Within GGA-PBEsol, the (0001) surface plane of Sr₂Ca₂Zn₃ [R3̄m] (8.8 Å thin film) is found to have an E_vac − E_F of 2.41 eV.
Within GGA-PBEsol, the (110) surface of Sc4Te4Se [C2/m] (7.5 Å film) is found to have an E_vac − E_F of 3.89 eV.
Within GGA-PBEsol, the (100) surface plane of MgCe₂Cu₂ [P4/mbm] (7.7 Å thin film) is found to have an E_vac − E_F of 2.94 eV.
Within GGA-PBEsol, the (001) surface plane of YCo₄Sn₆ [I4̄2m] (13.9 Å thin film) is found to have an E_vac − E_F of 4.68 eV.
Within rMS-RPBEl, the (110) surface of Rh2CoAl [Fm-3m] (4.2 Å film) is found to have an E_vac − E_F of 4.64 eV.
Within optB88-vdW, the (112̄0) surface plane of SrCu [R3̄m] (6.4 Å thin film) is found to have an E_vac − E_F of 2.96 eV.
Within HSE, the (10-10) surface of HfNiAuAl [P-3m1] (7.3 Å film) is found to have an E_vac − E_F of 4.03 eV.
A (001) film of ScZrBi (roughly 8 angstroms thick, using the ordered phase's crystallographic axes, outermost scandium atoms replaced by lutetium) was studied in HSE, where its E_vac − E_F equals 2.50 eV.
The (110) surface of Sc4O [Cmce] (11.2 Å film) was studied in GGA-PBEsol, where its E_vac − E_F equals 2.94 eV.
Within r²SCAN, the (101) surface of La3W2N6 [I4/mmm] (11.7 Å film) is found to have an E_vac − E_F of 2.78 eV.
The (001) surface plane of GaSb [P4₂/mnm] (6.5 Å thin film) was studied in GGA-PBEsol (remark: doubtful), where its E_vac − E_F equals 4.75 eV. Experiment gives GaSb (zincblende, F-43m) a work function of 4.76 eV.
The (10-10) surface of KBiS2 [P-3m1] (3.5 Å film) was studied in GGA-PBEsol (remark: doubtful), where its E_vac − E_F equals 4.98 eV.
The (110) surface plane of Sc₂RuIn [P4/mmm] (6.9 Å thin film) was studied in GGA-PBEsol, where its E_vac − E_F equals 4.12 eV.
Within HSE, the (101̄0) surface plane of YPt₂Sn [P6₃/mmc] (3.9 Å thin film) is found to have an E_vac − E_F of 3.84 eV.
The (112̄0) surface plane of AlSnS₂ [R3̄m] (5.2 Å thin film) was studied in GGA-PBEsol, where its E_vac − E_F equals 5.08 eV.
Within HSEsol, the (101̄0) surface plane of Zr₆Ga₂Al [P6̄2m] (6.5 Å thin film) is found to have an E_vac − E_F of 3.54 eV.
Within GGA-PBEsol, the (112̄0) surface plane of Sc₂N [R3̄m] (8.0 Å thin film) is found to have an E_vac − E_F of 3.10 eV.
A (10-10) film of Sc₃RuPt₂ (thickness ≈ 12 Å, indexed as {211} in the underlying cubic cell, Pd substituted for the outermost Pt) was studied in HSE, where its E_vac − E_F equals 3.21 eV.
The (100) surface plane of IrPt [P4/nmm] (9.6 Å thin film) was studied in HISS+SOC, where its E_vac − E_F equals 5.10 eV.
The (110) surface plane of FePt₂Zn [P4/mmm] (9.8 Å thin film) was studied in GGA-PBEsol, where its E_vac − E_F equals 4.95 eV.
Within TASK, an I-for-Se substitution (site 3 of 4) in a sheet of PtSSe (1/12 substitution) (remark: doubtful) is found to have an E_vac − E_F of 4.47 eV.
A (110) film of Sc3AuAl2 (about 10 Å thick) was studied in HSE (remark: doubtful: this k-mesh is coarse for a metal), where its E_vac − E_F equals 3.70 eV.
The (110) surface plane of HfZr₂Zn₃ [P4/mmm] (11.6 Å thin film) was studied in r2SCAN+rVV10, where its E_vac − E_F equals 4.22 eV.
The (101̄0) surface plane of Ru₂Ir₂CuAl₃ [R3̄m] (4.9 Å thin film) was studied in DFT-LDA, where its E_vac − E_F equals 4.92 eV.
Within BLYP, the (100) surface plane of Sr₆MgAg [I4/mmm] (14.3 Å thin film) is found to have an E_vac − E_F of 0.99 eV.
A Ni-for-Pt substitution in a sheet of PtPdTe₃S (1/4 substitution) was studied in SCAN+rVV10 (remark: doubtful), where its E_vac − E_F equals 4.49 eV.
A (100) film of Ca₃Mg₂Zn₂ (~11 Å thick, indexed on the ordered crystal's axes) was studied in r²SCAN, where its E_vac − E_F equals 3.20 eV.
Within HSE, the (100) surface plane of CaAg₂Ga₂ [P4/nmm] (6.4 Å thin film) is found to have an E_vac − E_F of 3.64 eV.
The (0001) surface plane of D019 Ni₃In (6.2 Å thin film) was studied in r²SCAN, where its E_vac − E_F equals 4.66 eV.
The (11-20) surface of ZrTiAs2 [P-3m1] (9.2 Å film) was studied in DFT-LDA, where its E_vac − E_F equals 4.26 eV.
The (112̄0) surface plane of Sr₂RhGa [R3m] (8.6 Å thin film) was studied in GGA-PBEsol, where its E_vac − E_F equals 2.93 eV.
The (100) surface plane of V₄Al₃ [I4/mmm] (6.2 Å thin film) was studied in DFT-LDA, where its E_vac − E_F equals 3.77 eV.